Formula, Symmetry, Case, Method, Remark, Result, experimental value
rutile molybdenum dioxide, -, -, LDA, -, ΔH_f -2.3 eV per atom, "formation enthalpy = -130 kcal/mol, or -1.879 eV/atom (tetragonal, TiO2 type, 298 K)"
α-lead(II) oxide, P4/nmm, -, PBE+D3(BJ), -, a-axis length 4.037 Å; c lattice constant 4.965 Å; density ρ 9.163 g/cm³; average nearest-neighbour interatomic distance 2.342 Å, "a = 3.97, c = 5 Å (PbO type), density = 9.2 g/cm³ (litharge)"
ZrMoN₂, P3̄m1, -, PBEsol, -, a-axis length 2.937 Å; c lattice constant 5.809 Å; density ρ 8.236 g/cm³; average nearest-neighbour interatomic distance 2.206 Å, -
Pb₂HfTiO₆, P4mm, "+1.5% biaxial strain parallel to (100), zero out-of-plane strain", PBE, -, frequency of the lowest Γ-point optical mode (negative values denote imaginary frequencies) 38.58 cm^-1; ⟨ε_∞⟩ 6.116; long-wavelength refractive index n_∞ averaged over polarisation directions 2.473, -
wurtzite AlP, P63mc, -1% biaxial strain in the (0001) plane, GW (G0W0 from PBE), -, calculated band-gap energy 2.8 eV, "unstrained AlP (zincblende, F-43m): band gap = 2.45 eV (298 K, indirect)"
Ge₄NF₄Cl, -, sheet, SCAN, doubtful, valence band maximum below the vacuum level 5.5 eV, -
Hf2ZrTiSi4, Pm, -, SCAN, -, calculated band-gap energy 0.0 eV, -
AuScO2, P4/mmm, -, vdW-DF2, -, calculated band-gap energy 0.0 eV, -
ZnSe (zinc selenide), -, -, rev-vdW-DF2, -, θ_D from elastic constants 261.2 K, Debye temperature = 271 K
GaSbSe₂Te, -, sheet, LDA, without LO-TO splitting, ω_max(Γ) 221 cm^-1, -
NbMoS₄, P6̄m2, -, PBE+D3(BJ), -, density ρ 4.897 g/cm³; average nearest-neighbour interatomic distance 2.432 Å; a-axis length 3.224 Å; c lattice constant 11.95 Å; average nearest-neighbor distance at the 6-coordinate Nb site 2.448 Å, -
hexagonal La2O3, P-3m1, -1.5% biaxial strain in the (11-20) plane, PBEsol, -, frequency of the lowest Γ-point optical mode (negative values denote imaginary frequencies) 106.7 cm^-1; ⟨ε_∞⟩ 4.908; long-wavelength refractive index n_∞ averaged over polarisation directions 2.215, "unstrained La2O3 (P-3m1): electronic permittivity = 4 (refractive index squared), refractive index = 2.03 (at 589 nm)"